Computed values

According to PBEsol, hexagonal LiNbO2 (lithium niobium oxide) [P63/mmc, No. 194] (-3% [11-20] uniaxial strain) (remark: without LO-TO splitting) has a highest phonon wavenumber at q = 0 (without LO–TO splitting) of 719 1/cm.

According to PET-OMat-S (machine-learned potential), orthorhombic GaAl2B2N5 [Imm2, No. 44] (remark: without LO-TO splitting) has a highest phonon wavenumber at q = 0 (without LO–TO splitting) of 962 1/cm.

At the MACE-MPA-0 (machine-learned potential) level, Au4GaAl3 [P4/mmm] (remark: without LO-TO splitting) shows a highest phonon wavenumber at q = 0 (without LO–TO splitting) of 230 1/cm.

At the r2SCAN level, tetragonal CuAuAgIn intermetallic [I-4m2, No. 119] (same cell size and shape as PdAuAgIn) (remark: without LO-TO splitting) shows a highest phonon wavenumber at q = 0 (without LO–TO splitting) of 146 1/cm.

According to PBEsol, InGaAl2P4 [Cm] (-4.5% biaxial strain in the (001) plane, other dimensions held) (remark: without LO-TO splitting) has a highest phonon wavenumber at q = 0 (without LO–TO splitting) of 498 1/cm.

According to PET-MAD-S 1.6 (machine-learned potential), SrCuBiF [P4/nmm] (remark: without LO-TO splitting) has a highest phonon wavenumber at q = 0 (without LO–TO splitting) of 301 1/cm.

At the r2SCAN level, trigonal HgCd2SSe2 [P3m1, No. 156] (remark: without LO-TO splitting) shows a highest phonon wavenumber at q = 0 (without LO–TO splitting) of 264 1/cm.

At the PET-OMat-S (machine-learned potential) level, HfRuCoAl [F-43m] (remark: without LO-TO splitting) shows a highest phonon wavenumber at q = 0 (without LO–TO splitting) of 285 1/cm.